crystal	space group	system	method	unpaired electron count at charge +1	unpaired electron count at charge 0	μ_Mn in the PAW sphere at defect charge state q = +1 [μB]
tetragonal lead titanium oxide	P4mm, tetragonal	manganese atom occupying a lead lattice site	r²SCAN	4	3	3.63